Calculated properties

substrate-free Hf₀.₅Zr₀.₅O₂ film with a thickness of 6 cation layers, cut parallel to the (100) plane of the polar Pca21 crystal, c-axis polarization, alternating hafnium and zirconium planes, HF uptake of 1 per 26 Å² per side; r2SCAN+rVV10 (remark: not checked against measurements); d_1,2 (cation layers numbered from the P+ surface): 2.634 Å; d_2,3 (cation layers numbered from the P+ surface): 2.632 Å; d_3,4 (cation layers numbered from the P+ surface): 2.631 Å; d_4,5 (cation layers numbered from the P+ surface): 2.633 Å; d_5,6 (cation layers numbered from the P+ surface): 2.633 Å
unsupported (112) nanosheet comprising 6 cationic layers of t-HfO₂ (P42/nmc), indices in the a, b, c = 3.6, 3.6, 5.2 Å setting, adsorbate-free, no symmetry breaking allowed; r2SCAN+rVV10 (remark: not checked against measurements; keeps its phase only while its symmetry is held); d_1,2 (cation layers numbered from the surface, mean of both surfaces): 1.360 Å; d_2,3 (cation layers numbered from the surface, mean of both surfaces): 2.093 Å; d_3,4 (cation layers numbered from the surface, mean of both surfaces): 1.579 Å
substrate-free ZrO₂ film with a thickness of 8 cation layers, cut parallel to the (111) plane of the polar Pca21 crystal, polar c axis, optimized in-plane lattice constants, as-cut surface areas used, unpassivated; r2SCAN+rVV10 (remark: not checked against measurements); d_1,2 (cation layers numbered from the P+ surface): 2.967 Å; d_2,3 (cation layers numbered from the P+ surface): 3.003 Å; d_3,4 (cation layers numbered from the P+ surface): 3.001 Å; d_4,5 (cation layers numbered from the P+ surface): 3.002 Å; d_5,6 (cation layers numbered from the P+ surface): 3.001 Å; d_6,7 (cation layers numbered from the P+ surface): 3.000 Å